Simulation summary

We ran r2SCAN+rVV10 on RaInSb [Pnma, No. 62] and found that its partial DOS of Ra 6d states at EF per eV and Ra atom is 0.023, its partial DOS of In 5s states at EF per eV and In atom is 0.030, its partial DOS of In 5p states at EF per eV and In atom is 0.050, its partial DOS of Sb 5s states at EF per eV and Sb atom is 0.003 and its partial DOS of Sb 5p states at EF per eV and Sb atom is 0.051.
We ran r2SCAN meta-GGA on LaScRh2Ga2 [P-3m1, No. 164] and found that its partial DOS of La 5d states at EF per eV and La atom is 0.94, its partial DOS of La 4f states at EF per eV and La atom is 0.16, its partial DOS of Sc 3d states at EF per eV and Sc atom is 0.52, its partial DOS of Rh 4d states at EF per eV and Rh atom is 0.45, its partial DOS of Ga 4s states at EF per eV and Ga atom is 0.023 and its partial DOS of Ga 4p states at EF per eV and Ga atom is 0.85.
When Sr2Ag6Zn3 [R-3c] is calculated with r2SCAN meta-GGA, the partial DOS of Sr 4d states at EF per eV and Sr atom is 0.62, the partial DOS of Ag 4d states at EF per eV and Ag atom is 0.037 and the partial DOS of Zn 3d states at EF per eV and Zn atom is 0.007.
When TiNiPd3 [C2/m, No. 12] is calculated with r2SCAN meta-GGA, the partial DOS of Ti 3d states at EF per eV and Ti atom is 0.58, the partial DOS of Ni 3d states at EF per eV and Ni atom is 0.59 and the partial DOS of Pd 4d states at EF per eV and Pd atom is 0.32.